r2SCAN+rVV10 gives the reaction W-O + HF → W-F + H-O of one molecule with one W-O bond in WO3 (amorphous) (at one 1.71 Å bond picked for a low transition state, with the attacked W bonded to 5 O, and the leaving O to 1 W, with the molecule beside it, before it reacts) (remark: a learned potential made the glass; its cells are open ones, with large voids) a W···O separation of the attacked centre and the leaving atom of 1.74 Å, a distance between the attacked W and the F of the molecule of 2.50 Å, a F–H distance (F from the molecule, H the transferred atom) of 0.95 Å and a distance between the leaving-group oxygen and the transferring hydrogen of 1.94 Å.